First-principles data

gas-phase DEA reaction BCl<sub>2</sub>(O<sub>2</sub>CH) + e⁻ → BCl(O<sub>2</sub>CH) + Cl⁻; CCSD(T)//ωB97X-D3(BJ) (remark: not checked against measurements); thermodynamic threshold energy at 0 K: 0.85 eV